clean NiAl(110), C atom (bonded to 3 H and N; one of 3 alike) of intact adsorbed NMe3, θ = 1.08 nm⁻²
functional: RPBE ΔSCF on r2SCAN+rVV10 geometries
remark: not checked against measurements; the hole is probably overscreened in this small cell
core-level C 1s binding-energy shift (relative to C bonded to 3 H and N in gaseous NMe3, after adding the adsorbate-free surface's work function): -0.60 eV

gaseous Rh(acac)2⁺, singlet, cation of: bis(acetylacetonato)rhodium
functional: ωB97X-D3(BJ)
remark: a ground state's spin is unsure
Hirshfeld charge on the Rh atom: 0.74 e
Hirshfeld charge on each acetylacetonato ligand: 0.13 e

the aqueous cleavage of the Si-Ge bond of Si(GeH3)(OH)2-GeH3 (a cluster model of SiGe) by HF2⁻ with NH4⁺, 3 further explicit waters, etchant at 1 mol/L, its parts already together, associative path
functional: ωB97M-V/SMD//B3LYP-D4
remark: this method missed its lab check; ωB97M-V's barriers for Ge and SiGe are far above those from measured etch rates
Gibbs energy barrier at 25 °C (largest rise from the reactants or any minimum reached first): 42.3 kJ/mol
log10 of the Eyring rate per bond in s⁻¹ (25 °C, 1 mol/L of preassociated etchant): 5.4

cubic indium(III) phosphide [F-43m, cubic], interstitial tantalum
functional: DFT-HSE06
remark: a lower state may be missing; spin-orbit coupling matters here, and is left out; less sure for a partly filled d or f shell; a charge may not be stable; an unsure finite-size correction; this method missed its lab check
transition level above valence band (+5/+4): 0.22 eV
transition level below conduction band (+5/+4): 1.20 eV

amorphous HfO2 on amorphous SiO2, Hf atom (bonded to 6 O at 2.01 to 2.81 Å; 2.0 Å from the defect's centre; 4.8 Å into the amorphous HfO2 from the interface) at an O vacancy (charge 0; 5.5 Å into the amorphous HfO2 from the interface) in a stack
functional: PBEsol ΔSCF on HSE06 geometries
remark: atoms' shifts narrowly missed their lab check; one small model of the interface; the frozen core made Hf's shifts 21% too large in test molecules
core-level Hf 4f binding-energy shift (relative to the mean line inside the amorphous HfO2 without the defect): -0.96 eV
initial-state part of the Hf 4f shift (relative to the mean line inside the amorphous HfO2 without the defect): -0.49 eV
final-state (screening) part of the Hf 4f shift (relative to the mean line inside the amorphous HfO2 without the defect): -0.47 eV

aqueous cleavage of the Si-F bond of Si(OH)3-F by water (helped by NH4⁺), associative attack at 1 molar etchant, with 3 more water molecules included explicitly
functional: ωB97M-V/SMD//B3LYP-D4
remark: this method missed its lab check; in ωB97M-V/SMD it lies below a neighboring minimum, so is no barrier from that side
Gibbs energy of the second transition state relative to the separated reactants (H transfer, 25 °C): 48.3 kJ/mol

gaseous MoOF3
functional: PBE0-D3(BJ)
Mo-F distance (centre to ligand): 1.852 Å
Mo-O distance (centre to ligand): 1.646 Å
intrinsic atomic orbital charge on the central Mo: 1.93 e
Bader charge on the central Mo: 2.64 e

CH2C(C)CH2* dissociation into CH2CC* and CH2* on the Al-terminated θ-CuAl2(001) surface
functional: harmonic transition-state theory on rev-vdW-DF2
remark: this method missed its lab check on barriers; the surface itself rearranges
log10 of the forward rate constant in s⁻¹ (200 °C): -3.3
log10 of the forward rate constant in s⁻¹ (300 °C): -0.4
log10 of the forward rate constant in s⁻¹ (400 °C): 1.7
log10 of the backward rate constant in s⁻¹ (300 °C, per site at unit coverages): -0.1

gas-phase dissociative ionization e⁻ + SbH2(tBu) → SbH2 + tBu⁺ + 2 e⁻
functional: ωB97M-V//ωB97X-D3(BJ)
remark: not checked against measurements
thermochemical threshold energy at 0 K: 8.65 eV

low-density a-InGaZnO4 model with ρ = 5.53 g·cm⁻³, Zn atom (bonded to 4 O at 1.90 to 2.16 Å), undefected host, quenched structure no. 7
functional: LAK on r2SCAN geometries
remark: such values missed their lab check; a learned potential made the glass
quadrupole coupling C_Q of ⁶⁷Zn: 32.3 MHz

gas-phase dissociation BMe2(OiPr) → BMe(OiPr) + CH3
functional: PBE0-D3(BJ)//ωB97X-D3(BJ)
remark: not checked against measurements
bond dissociation energy at 0 K: 4.22 eV

clean, 2×1-reconstructed (001) face of silicon, gain peak (mostly the symmetric Si-H stretch of SiH2 bonded to C and Ge) in the infrared difference spectrum (after less before, reacting groups only, field normal to the surface, 20 cm-1 line width) of the step SiH3CH3(g) → SiH2CH3* + H* (at neighbouring atoms of two dimers in one row (bare Si and bare Ge)), simulation cell of 2.4 nm²
functional: r2SCAN+rVV10
remark: not checked against measurements; this method's intensities are noisy on Si and Ge, and weak ones by twofold or more; the product may have lower forms
infrared intensity gained (per cell, as that of one line of the same height): 34 km/mol